Simulation summary

Task: estimate the PET-MAD-S 1.6 (machine-learned potential) result for ScYN2 (P3m1) (at 3 GPa).
Answer: mean atomic volume 15.1 Å^3/atom

Q: What does GGA-PBEsol give for GaBSb$_{2}$ (R3m)?
A: The mean atomic volume is 22.9 Å^3/atom.